Calculated properties

ordered Sc₂Mg₀.₅Zn₀.₅ (P4/mmm) by r2SCAN (remark: metallic, and in good metals electrons carry most of the heat) → bulk over shear modulus 1.61, longitudinal sound speed 5.68 km/s, transverse sound speed 3.31 km/s, mean sound speed 3.67 km/s, Debye temperature 387 K, minimum lattice thermal conductivity 0.86 W/(m K)
SrCu₄BiP₂ (P4/mmm) by r2SCAN (remark: metallic, and in good metals electrons carry most of the heat) → bulk over shear modulus 2.08, longitudinal sound speed 4.08 km/s, transverse sound speed 2.21 km/s, mean sound speed 2.47 km/s, Debye temperature 278 K, minimum lattice thermal conductivity 0.68 W/(m K)
YZr₂In (Cmcm) by r2SCAN (remark: metallic, and in good metals electrons carry most of the heat) → bulk over shear modulus 2.36, longitudinal sound speed 4.21 km/s, transverse sound speed 2.19 km/s, mean sound speed 2.45 km/s, Debye temperature 246 K, minimum lattice thermal conductivity 0.54 W/(m K)
La2ScAlO (P4/mmm) by r2SCAN (remark: metallic, and in good metals electrons carry most of the heat) → bulk over shear modulus 2.00, longitudinal sound speed 4.79 km/s, transverse sound speed 2.63 km/s, mean sound speed 2.93 km/s, Debye temperature 307 K, minimum lattice thermal conductivity 0.69 W/(m K)
Ca3HfZr2N6 (C2/m) by r2SCAN → bulk over shear modulus 1.30, longitudinal sound speed 7.77 km/s, transverse sound speed 4.79 km/s, mean sound speed 5.28 km/s, Debye temperature 665 K, minimum lattice thermal conductivity 1.7 W/(m K)
CoFeAlO₄ (P4₁) by r²SCAN+U → bulk over shear modulus 2.41, longitudinal sound speed 8.09 km/s, transverse sound speed 4.19 km/s, mean sound speed 4.69 km/s, Debye temperature 648 K, minimum lattice thermal conductivity 2.0 W/(m K)
Mo₂RuPd (I4/mmm) by r2SCAN (remark: metallic, and in good metals electrons carry most of the heat) → bulk over shear modulus 2.02, longitudinal sound speed 6.40 km/s, transverse sound speed 3.50 km/s, mean sound speed 3.90 km/s, Debye temperature 474 K, minimum lattice thermal conductivity 1.2 W/(m K)
LaMgPdZn₂ (Imm2) by r2SCAN (remark: metallic, and in good metals electrons carry most of the heat) → bulk over shear modulus 3.47, longitudinal sound speed 3.86 km/s, transverse sound speed 1.76 km/s, mean sound speed 1.98 km/s, Debye temperature 216 K, minimum lattice thermal conductivity 0.55 W/(m K)
Mg₆AgIn₂ (P6̄2m) by r2SCAN (remark: metallic, and in good metals electrons carry most of the heat) → bulk over shear modulus 2.30, longitudinal sound speed 4.32 km/s, transverse sound speed 2.27 km/s, mean sound speed 2.54 km/s, Debye temperature 271 K, minimum lattice thermal conductivity 0.64 W/(m K)
calcium azide (Fddd) by r2SCAN → bulk over shear modulus 1.99, longitudinal sound speed 6.21 km/s, transverse sound speed 3.41 km/s, mean sound speed 3.80 km/s, Debye temperature 479 K, minimum lattice thermal conductivity 1.3 W/(m K)
DyMnB₄ (Pbam) by r2SCAN (remark: metallic, and in good metals electrons carry most of the heat) → bulk over shear modulus 0.99, longitudinal sound speed 7.81 km/s, transverse sound speed 5.12 km/s, mean sound speed 5.61 km/s, Debye temperature 784 K, minimum lattice thermal conductivity 2.2 W/(m K)
SrMgAg₂Ge (Imm2) by r2SCAN (remark: metallic, and in good metals electrons carry most of the heat) → bulk over shear modulus 2.90, longitudinal sound speed 3.71 km/s, transverse sound speed 1.80 km/s, mean sound speed 2.03 km/s, Debye temperature 212 K, minimum lattice thermal conductivity 0.50 W/(m K)
ordered Ba₀.₂₅Sr₀.₇₅Pt₂ (R3m) by r2SCAN (remark: metallic, and in good metals electrons carry most of the heat) → bulk over shear modulus 2.44, longitudinal sound speed 3.82 km/s, transverse sound speed 1.96 km/s, mean sound speed 2.20 km/s, Debye temperature 240 K, minimum lattice thermal conductivity 0.58 W/(m K)
PdAu₂In₄ (R3̄m) by r2SCAN (remark: metallic, and in good metals electrons carry most of the heat) → bulk over shear modulus 5.14, longitudinal sound speed 3.19 km/s, transverse sound speed 1.25 km/s, mean sound speed 1.42 km/s, Debye temperature 150 K, minimum lattice thermal conductivity 0.40 W/(m K)
elpasolite cesium sodium lanthanum chloride by r²SCAN+rVV10 → bulk over shear modulus 1.91, longitudinal sound speed 3.42 km/s, transverse sound speed 1.90 km/s, mean sound speed 2.11 km/s, Debye temperature 197 K, minimum lattice thermal conductivity 0.40 W/(m K)
AgIn₂SbO₆ (R3) by r2SCAN → bulk over shear modulus 3.08, longitudinal sound speed 5.40 km/s, transverse sound speed 2.57 km/s, mean sound speed 2.89 km/s, Debye temperature 366 K, minimum lattice thermal conductivity 1.1 W/(m K)
Ta₂CrRu (P4/mmm) by r2SCAN (remark: metallic, and in good metals electrons carry most of the heat) → bulk over shear modulus 2.31, longitudinal sound speed 5.37 km/s, transverse sound speed 2.81 km/s, mean sound speed 3.14 km/s, Debye temperature 379 K, minimum lattice thermal conductivity 1.0 W/(m K)
MgCdZn2S4 (I-42m) by r2SCAN → bulk over shear modulus 2.69, longitudinal sound speed 5.19 km/s, transverse sound speed 2.59 km/s, mean sound speed 2.90 km/s, Debye temperature 310 K, minimum lattice thermal conductivity 0.74 W/(m K)
Ti₃Ir₂Sn₃ (P6̄2m) by r2SCAN (remark: metallic, and in good metals electrons carry most of the heat) → bulk over shear modulus 2.10, longitudinal sound speed 4.87 km/s, transverse sound speed 2.63 km/s, mean sound speed 2.93 km/s, Debye temperature 334 K, minimum lattice thermal conductivity 0.83 W/(m K)
C7H10FN3O3S (P-1) by r²SCAN+rVV10 → bulk over shear modulus 2.81, longitudinal sound speed 3.67 km/s, transverse sound speed 1.80 km/s, mean sound speed 2.02 km/s, Debye temperature 284 K, minimum lattice thermal conductivity 0.90 W/(m K)
Tb₆IrI₁₀ (P1̄) by r²SCAN+rVV10 → bulk over shear modulus 1.51, longitudinal sound speed 2.54 km/s, transverse sound speed 1.50 km/s, mean sound speed 1.67 km/s, Debye temperature 149 K, minimum lattice thermal conductivity 0.28 W/(m K)
YPTeS3 (P-1) by r²SCAN+rVV10 → bulk over shear modulus 1.50, longitudinal sound speed 3.03 km/s, transverse sound speed 1.80 km/s, mean sound speed 1.99 km/s, Debye temperature 198 K, minimum lattice thermal conductivity 0.41 W/(m K)
CmBr₂F (R3m) by r²SCAN+rVV10 → bulk over shear modulus 2.04, longitudinal sound speed 2.74 km/s, transverse sound speed 1.49 km/s, mean sound speed 1.66 km/s, Debye temperature 169 K, minimum lattice thermal conductivity 0.37 W/(m K)
Ba₃RhPd (P2₁/m) by r2SCAN (remark: metallic, and in good metals electrons carry most of the heat) → bulk over shear modulus 3.18, longitudinal sound speed 2.37 km/s, transverse sound speed 1.12 km/s, mean sound speed 1.26 km/s, Debye temperature 115 K, minimum lattice thermal conductivity 0.24 W/(m K)
dicalcium manganate (I4/mmm) by r²SCAN+U → bulk over shear modulus 1.60, longitudinal sound speed 8.41 km/s, transverse sound speed 4.91 km/s, mean sound speed 5.44 km/s, Debye temperature 718 K, minimum lattice thermal conductivity 2.0 W/(m K)
Sc₈SiAs₃Te₄ (R3̄m) by r2SCAN (remark: metallic, and in good metals electrons carry most of the heat) → bulk over shear modulus 1.51, longitudinal sound speed 5.35 km/s, transverse sound speed 3.17 km/s, mean sound speed 3.52 km/s, Debye temperature 368 K, minimum lattice thermal conductivity 0.81 W/(m K)
Mg₂Ti (P3̄m1) by r2SCAN (remark: metallic, and in good metals electrons carry most of the heat) → bulk over shear modulus 1.95, longitudinal sound speed 6.08 km/s, transverse sound speed 3.35 km/s, mean sound speed 3.74 km/s, Debye temperature 407 K, minimum lattice thermal conductivity 0.95 W/(m K)
Lu₂Cu(SO₄)₂(TeO₃)₂ (P1̄) by r2SCAN → bulk over shear modulus 1.83, longitudinal sound speed 4.00 km/s, transverse sound speed 2.25 km/s, mean sound speed 2.50 km/s, Debye temperature 309 K, minimum lattice thermal conductivity 0.81 W/(m K)
La4Re6O19 (I23) by r2SCAN (remark: metallic, and in good metals electrons carry most of the heat) → bulk over shear modulus 2.01, longitudinal sound speed 5.01 km/s, transverse sound speed 2.74 km/s, mean sound speed 3.06 km/s, Debye temperature 389 K, minimum lattice thermal conductivity 1.1 W/(m K)
nickel disulfide (Pnnm) by r2SCAN → bulk over shear modulus 1.46, longitudinal sound speed 6.44 km/s, transverse sound speed 3.85 km/s, mean sound speed 4.27 km/s, Debye temperature 508 K, minimum lattice thermal conductivity 1.3 W/(m K)
BaCaPd2In4 (Amm2) by r2SCAN (remark: metallic, and in good metals electrons carry most of the heat) → bulk over shear modulus 2.06, longitudinal sound speed 3.49 km/s, transverse sound speed 1.89 km/s, mean sound speed 2.11 km/s, Debye temperature 216 K, minimum lattice thermal conductivity 0.48 W/(m K)
TiTaMnCo (P4mm) by r2SCAN (remark: metallic, and in good metals electrons carry most of the heat) → bulk over shear modulus 2.18, longitudinal sound speed 5.62 km/s, transverse sound speed 3.00 km/s, mean sound speed 3.35 km/s, Debye temperature 417 K, minimum lattice thermal conductivity 1.1 W/(m K)